First-principles data

Cr2VTe4 (space group C2/m), -2% biaxial strain in the (001) plane
functional: DFT (PBEsol)
lattice parameter a: 13.23 angstrom
unit-cell edge length b: 3.818 angstrom
c-axis lattice parameter: 6.883 angstrom
density ρ: 7.279 g/cm3
mean nearest-neighbour (NN) spacing: 2.663 angstrom
shortest bond length from Cr to its first coordination sphere: 2.651 angstrom

silicon carbide (space group No. 166), -0.8% uniaxial strain along [11-20]
functional: DFT (PBE)
lattice parameter a: 3.094 angstrom
c-axis lattice parameter: 16.04 angstrom
density ρ: 3.019 g/cm3
mean nearest-neighbour (NN) spacing: 1.757 angstrom
shortest bond length from C to its first coordination sphere: 1.611 angstrom
maximum distance from C to its first-shell neighbors: 1.611 angstrom
experimental value: unstrained SiC (6H, P63mc): density 3.22 g/cm³ (ceramic, hot pressed, 92% 6H with minor other polytypes, minimal porosity)